DFT results

Na₂O₄Pd₃ (Immm, orthorhombic) / r²SCAN / mean Bader charge (Na) 0.86 e / mean Bader charge (Pd) 0.79 e / mean Bader charge (O) -1.02 e
AsCa₂Ge₃Pd₄ (P-4m2, tetragonal) / r²SCAN / nearest neighbours (Pd–Ge) 2.46 Å / nearest neighbours (Pd–As) 2.54 Å / nearest neighbours (Ca–Pd) 3.29 Å
Ta4W3Cr (P4/mmm) / r²SCAN / site moments (Cr) 1.02 μB
C₃Cr₂Th₂ (C2/m, monoclinic) / r²SCAN / quadrupole coupling size (Cr) 25.3 MHz / highest NQR line (Cr) 12.8 MHz
AgCs₂P (Cmcm, orthorhombic) / r2SCAN+rVV10 / formation energy -0.44 eV/atom
InIr₂V (P4/mmm, tetragonal) / r²SCAN / computed band gap with spin-orbit coupling 0.00 eV
Ag₂Cl₂ITl (P2₁/m, monoclinic) / HSE06 / computed least direct gap 3.28 eV / computed band gap with spin-orbit coupling 3.14 eV / computed least direct gap with spin-orbit coupling 3.14 eV
Ba₂Ge₂IrRu (P-4m2, tetragonal) / r2SCAN+rVV10 / permittivity at 633 nm (ε1) 2.5 / permittivity at 633 nm (ε2) 10